First-principles data

bare Ge(100) slab with buckled Ge–Ge dimers in p(2×2) periodicity, reaction Si2H6 → SiH2(SiH3)* + H*, 1.28 nm² cell by r2SCAN+rVV10 → Si–Ge separation at the saddle point for the bond that forms 2.73 angstrom, H–Ge separation at the saddle point for the bond that forms 1.81 angstrom, d_TS(Si–H) of the bond cleaved in the reaction 1.75 angstrom, lower bound on the magnitude of the imaginary vibrational frequency at the transition state 222 cm^-1, zero-point vibrational energy (ZPVE) correction to the transition-state energy vs separated reactants -0.06 eV